{"formula": "CH₃CH₂I* → C₂H₅* + I* on Rh(111) precovered with 3.0 PF₃/nm²", "case": "periodic surface cell of 1.01 square nanometres", "xc": "RPBE//rev-vdW-DF2", "Ea from the adsorbed reactant [eV]": 0.87, "ETS − E(separately adsorbed products) [eV]": 1.88, "transition-state destabilization relative to the clean surface, both energies referenced to the gas (positive = less stable) [eV]": 0.48}